Calculated properties

When Ba2EuV2O8 in R-3m is calculated with r²SCAN, the Eu quadrupolar coupling magnitude is 506 MHz, the highest nuclear quadrupole resonance frequency of europium is 152 MHz, the EFG tensor eigenvalue Vzz for V is -0.40 ×10²¹ V/m², the asymmetry parameter of the electric field gradient at V is 0.00, the V quadrupolar coupling magnitude is 0.500 MHz and the highest nuclear quadrupole resonance frequency of vanadium is 0.107 MHz.
When Cs2GeS3 in C2/m is calculated with HSE06, the calculated energy gap is 3.5 eV.